Computed values

PET-OMAD-S (machine-learned potential) predicts that CaMgAuIn (#36) has a K_0 of 54 GPa.

HSE12 gives the (11-20) SnGe4Se2Te3 surface (#160) (film thickness 6.2 Å) (remark: doubtful: the cell's symmetry or starting geometry may have kept it from a lower structure) a calculated bandgap energy of 1.2 eV.

r2SCAN+rVV10 gives Mg2SnSiN4 (I-42m) a calculated widest band gap in the vicinity of the Fermi level of 1.819 eV and a calculated occupied-unoccupied gap of 1.819 eV.

mBEEF gives the (010) Cd5SSe2Te2 surface (#8) (film thickness 6.6 Å) a calculated bandgap energy of 1.9 eV.

r2SCAN+D3(BJ)-ATM predicts that a sheet of InSe3 (P1) (2 layers) (remark: doubtful) has an IP of 5.0 eV.

r2SCAN gives Ti2TaRu6Al3 (#164) a density of electronic states g(E) within roughly 0.4 eV on either side of the Fermi level of 0.663 states/eV per atom.

HSE06 gives the Zn(As) defect (9-fold site) in CaRh6As4 (#187) (site fraction 1/12) a substitutional energy of 1.1 eV.

PBEsol predicts that the (11-20) BaCa2Zn2Ga2 surface (#166) (film thickness 11.4 Å) has a density of electronic states g(E) within roughly 0.2 eV on either side of the Fermi level of 0.613 states/eV per atom.

r2SCAN predicts that La5Zn2Sn (#140) has a density of electronic states g(E) within roughly 0.4 eV on either side of the Fermi level of 1.088 states/eV per atom.

HSE06 gives Sc6AlGaO2 (Fmmm) a K_0 of 99 GPa.

HSE06 gives Sr2MnReSi2 (#115) a density of electronic states g(E) within roughly 0.4 eV on either side of the Fermi level of 0.457 states/eV per atom, a spin polarization near the Fermi level of 6.36 % and a max. atomic spin moment m_s of 3.801 Bohr magnetons.

PBEsol gives K4AsP3H4 (#1) an alloy formation enthalpy from the P1 parent compounds KPH and KAsH of 4.208 meV/atom.